formula & case & theory & distance from Gd to Si (the nearest Si among the neighbors of Gd and of its starting site) [Å] & stretching force constant between Gd and Si (the nearest Si among the neighbors of Gd and of its starting site) [eV/Å²] & distance from Gd to Si (the 2nd nearest Si among the neighbors of Gd and of its starting site) [Å] & stretching force constant between Gd and Si (the 2nd nearest Si among the neighbors of Gd and of its starting site) [eV/Å²] & distance from Gd to C (the 2 nearest C among the neighbors of Gd and of its starting site) [Å] & stretching force constant between Gd and C (the 2 nearest C among the neighbors of Gd and of its starting site) [eV/Å²] \\
\hline
4H-silicon carbide & gadolinium replacing carbon, 4H polytype, C k site, charge state +2, 1 unpaired electron, Gd relaxed off-site & DFT (r2SCAN) & 2.37 & 15.7 & 2.38 & 18.2 & 2.48 & 5.6 \\